First-principles data

Calculations on the reaction O-H* + LaCp3 → O-La(C5H5)2* + CpH (LaCp3 = tris(cyclopentadienyl)lanthanum) at a full inhibitor layer of butanethiol (bound by BuSH + OH* → C4H9S* + H2O; 3.3 per nm²), less one molecule per cell, on non-crystalline HfO2 with 6.7 surface OH groups per square nanometer (simulation cell cross-section 1.19 nm²) with r²SCAN+rVV10 (remark: one patch of a glass that a learned potential made) yield a reacting H-C distance at the transition state of 1.29 Å, a reacting La-O distance at the transition state of 2.41 Å, a reacting O-H distance at the transition state of 1.40 Å, a reacting La-C distance at the transition state (shortest of 5) of 2.95 Å and a reacting La-C distance at the transition state (longest of 5) of 3.01 Å.